| crystal | case | functional | remark | core-level Zr 3d5/2 binding-energy shift (relative to the substrate's own line) [eV] |
|---|---|---|---|---|
| clean m-ZrO2(-111) | surface Zr atom (bonded to 6 O, and to S of the adsorbate; 1.3 Å below the adsorbate-free surface's top heavy atom) beside reacted MeSH (split into CH3S (on Zr) and H (on O)), coverage 0.75 per nm² | HSE06 ΔSCF on r²SCAN+rVV10 geometries | its lab check passed, but had no case like this; other products may be lower; less sure for a transition metal in a compound | -0.20 |